When Cs2SiF6 [Fm-3m] is calculated with rev-vdW-DF2, the average electron effective mass is 0.51 m_e.
We ran Tersoff (force field) on ordered Ge0.375Si0.625 [P3m1, trigonal] (-1% biaxial strain in the (0001) plane) and found that its V/N is 20.6 Å³/atom.
We ran r2SCAN meta-GGA on KScRu2O6 [Amm2] and found that its mean density of states in a window of roughly ±0.2 eV centred on EF is 0.343 states/eV per atom, its spin polarization near the Fermi level is -59.98 % and its largest single-site spin moment (m_max) is 1.410 μB.
We ran DFT (PBEsol) on alpha-PbO2-type SnO2 [Pbcn] (-1.5% uniaxial strain along [100]) and found that its strain energy per atom is 1.174 meV per atom and its longitudinal stress in uniaxial tension (+) or compression (−) is -1.967 GPa.